Ca3PN(110)/ZrOS(110) junction by r2SCAN+rVV10 with HSE06 band edges → valence band offset E_v(Ca3PN) − E_v(ZrOS) 2.86 eV, conduction band offset E_c(Ca3PN) − E_c(ZrOS) 0.99 eV
Er on top of CdZnTe2(001) by r2SCAN → interface energy E_int -1.92 J m-2
largely disordered RhTi on amorphous HfO2 with 4.5 O/nm² between them by r2SCAN (remark: a learned potential made the glass) → workfunction of the detached gate metal 4.180 eV
MgAu on top of 3C-SiC(001) by r2SCAN → interface energy E_int 1.71 J m-2